Computed values

Crystal  Space group  Functional  net magnetic moment μ [μB/atom]
orthorhombic rubidium molybdate  Pnma  r2SCAN+rVV10  0.00
Li$_2$GeC$_3$Br$_4$  P3m1  r2SCAN+rVV10  0.00
gamma-cesium tin bromide  -  HSEsol  0.00
Np$_2$Pd$_2$In  P4/mbm  GGA-PBE  0.00
Ca2AuN  Cmcm  r²SCAN  0.00
ordered ThBr0.5Cl3.5  P1, no. 1  r2SCAN+rVV10  0.00
CdB2O4  Ama2  r²SCAN  0.00
Li$_8$Fe$_3$N$_6$  C2/c  r²SCAN  0.00